PBE-D3(BJ) run on zeolitic SiO₂ of FER topology under 2.1 bar at 261 K finished: excess energy over the quartz structure = 10.3 kJ/mol per T
PBE-D3(BJ) run on AlPO₄ molecular sieve with the ATO structure at 2.5 bar and 360 K finished: excess energy over the quartz structure = 8.06 kJ/mol per T
PBE-D3(BJ) run on SiGeO₄ with the LAU topology at 190 K and 3 bar finished: excess energy over the quartz structure = 17.8 kJ/mol per T